{"compound": "amorphous InGaO_x (In/Ga = 2/1)", "system": "In atom (bonded to 6 O at 2.08 to 2.41 Å), defect-free, quenched sample 3", "method": "DFT-r2SCAN", "remark": "such values missed their lab check, which had only other elements; a learned potential made the glass", "¹¹⁵In quadrupolar coupling constant C_Q [MHz]": 313, "EFG asymmetry parameter η": 0.79}
{"compound": "amorphous InZnO_x (In/Zn = 2/1)", "system": "In atom (bonded to 6 O at 2.12 to 2.30 Å) (the lower in coupling of 2 such), defect-free, quenched sample 8", "method": "HSE06 on r²SCAN geometries", "remark": "such values missed their lab check, which had only other elements; a learned potential made the glass", "¹¹⁵In quadrupolar coupling constant C_Q [MHz]": 51}
{"compound": "a-InGaZnO (In:Ga:Zn = 10:1:1)", "system": "In atom (bonded to 5 O at 2.08 to 2.24 Å), defect-free, quenched sample 5", "method": "HSE06 on r²SCAN geometries", "remark": "such values missed their lab check, which had only other elements; a learned potential made the glass", "¹¹⁵In quadrupolar coupling constant C_Q [MHz]": 212}
{"compound": "amorphous In-Zn oxide (In:Zn = 5:1)", "system": "In atom (bonded to 6 O at 2.07 to 2.43 Å), defect-free, quenched sample 4", "method": "HSE06 on r²SCAN geometries", "remark": "such values missed their lab check, which had only other elements; a learned potential made the glass", "¹¹⁵In quadrupolar coupling constant C_Q [MHz]": 190}